When Sr4Ru3O10 in Cmce is calculated with r²SCAN, the density is 6.20 g/cm^3, the energy above the convex hull of competing phases is -1 meV atom⁻¹, the E_coh is 5.38 eV atom⁻¹ and the electronic DOS g(EF) is 0.16 per eV per atom.